| Formula | Space group | System | Functional | Remark | Result |
|---|---|---|---|---|---|
| Ti<sub>5</sub>Si<sub>3</sub> | P6<sub>3</sub>/mcm | Ar in an interstitial position, at 1 bar Ar, assuming no compound formation | r2SCAN+rVV10 on rescaled r2SCAN geometries | not checked against measurements | log10 of the argon solubility (atoms per host atom) at 100 °C -70.8; log10 of the argon solubility (atoms per host atom) at 400 °C -42.6; log10 of the argon solubility (atoms per host atom) at 800 °C -29.5 |
| clean hexagonal La<sub>2</sub>O<sub>3</sub>(0001) | - | surface O atom (bonded to O and 3 La; 2.3 Å below the adsorbate-free surface's top heavy atom; one of 2 alike) beside reacted H2O2 (split into 2 × OH (on La)), surface concentration Γ = 0.83 nm⁻² | r2SCAN ΔSCF on r2SCAN+rVV10 geometries | its lab check passed, but had no case like this; the substrate's O line converged slowly; other products may be lower | O 1s initial-state shift vs. the substrate line 2.50 eV |
| amorphous In-Ga-Zn oxide (In:Ga:Zn = 1:2:1) | - | O atom (bonded to 2 In, 1 Ga and 1 Zn; to 2 In and 2 Ga without the defect; 3.01 Å from the defect) at an O vacancy holding two H (charge +2; as one H on metal and a hydroxyl; the missing O was bonded to 1 In, 1 Ga and 1 Zn; nearest metals Zn at 1.9 Å, Ga at 2.1 Å, In at 2.9 Å, Ga at 3.3 Å and Ga at 3.3 Å) | r2SCAN | not checked against measurements; a learned potential made the glass; without the cell's charged background, about 0.2 eV higher per unit of positive charge; with the core hole its sign may differ | initial-state O 1s core-level shift (CLS) from the mean O binding energy in the defect-free film -0.33 eV; initial-state O 1s core-level binding energy shift relative to the same atom in the defect-free structure -0.53 eV |
| the reaction TiCpCl3* → TiCpCl2* + Cl* on Si/Ti-terminated C54-TiSi2(131) (axes a < b < c) | - | - | rev-vdW-DF2 | this method puts whole depositions too far uphill | energy of reaction with all species adsorbed separately -1.48 eV |
| monoclinic ZrO<sub>2</sub> | - | La on the Zr site paired with Cl on the O site, charge +1, spin 1/2, on the O site with 3 Zr at a mean 2.09 Å, about C1 symmetry, nucleus: Zr with 6 O at 2.03 to 2.32 Å and 1 Cl at 2.49 Å, 2.32 Å from the atom with the most spin | r2SCAN on HSE06 geometries | this charge is never the stable one | e²qQ/h (⁹¹Zr) 61.3 MHz; Voronoi atomic spin population ρ -0.008 electrons |
| InGaZnO<sub>4</sub> quenched into the amorphous state at 3 K ps⁻¹ | - | O atom (bonded to 1 In, 1 Ga and 1 Zn; 2.51 Å from the defect) at an O vacancy holding two H (charge +2; as one H on metal and a hydroxyl; the missing O was bonded to 2 In and 2 Zn; nearest metals In at 2.1 Å, In at 2.1 Å, Zn at 2.2 Å, Zn at 2.5 Å and Ga at 3.4 Å) | LAK on r2SCAN geometries | such values missed their lab check; a learned potential made the glass | ¹⁷O quadrupole coupling constant (C_Q) 4.21 MHz |
| hydroxylated α-Al<sub>2</sub>O<sub>3</sub> substrate, (0001) face, bridging OH site density 15.3 nm⁻² | - | reaction O-AlBr2* + H2O → O-AlBr(OH)* + HBr (co-reactant's ligand exchange; following O-H* + AlBr3 → O-AlBr2* + HBr; the grafted Al is bonded to one O and two OH of the surface), in-plane supercell area 1.37 nm² | transition-state theory on ωB97M-V//r2SCAN+rVV10 | r2SCAN+rVV10 missed its lab check on barriers; a lower path may exist; the products lie above the transition state; the saddle may be that of another motion | log10 of the gas-surface reaction rate in s⁻¹ per free site at a reactant gas pressure of 1 Torr and 200 °C 5.0; log10 of the gas-surface reaction rate in s⁻¹ per free site at a reactant gas pressure of 1 Torr and 300 °C 4.7; log10 of the gas-surface reaction rate in s⁻¹ per free site at a reactant gas pressure of 1 Torr and 400 °C 4.5; log10 of the rate constant in s⁻¹ from the adsorbed state at 100 °C 7.2; log10 of the rate constant in s⁻¹ from the adsorbed state at 200 °C 8.6; log10 of the rate constant in s⁻¹ from the adsorbed state at 300 °C 9.5 |
| intermediate of the gas-phase ligand exchange Mo(N(CH3)2)4 + SiH2I2 → Mo(N(CH3)2)3I + SiH2IN(CH3)2 | - | singlet state, old and new bonds both present | ωB97X-V | - | Hirshfeld partial charge summed over the first reactant's atoms 0.27 e |